DFT results

According to r2SCAN+U, graftonite ferrous phosphate [No. 14] has a modulus of elasticity in shear of 35 GPa and an E-modulus of 94 GPa.
According to PBEsol, Ti₃Co₃BeB₂ [No. 189] has a modulus of elasticity in shear of 155 GPa and an E-modulus of 380 GPa.